Calculated properties

At the PBEsol level, a neutral vacant silver site (site 1 of 7) in AuAg₇ (Pmm2, No. 25) (32-atom cell) shows a mean outward shift of the defect site's first shell of neighbours of -0.034 Å and a largest shift of a host atom of 0.070 Å. At the PBEsol level, a neutral Hf vacancy (site 2 of 2) in Hf2CuAl3 (Cm) (36-atom cell) shows a mean outward shift of the defect site's first shell of neighbours of -0.060 Å and a largest shift of a host atom of 0.218 Å.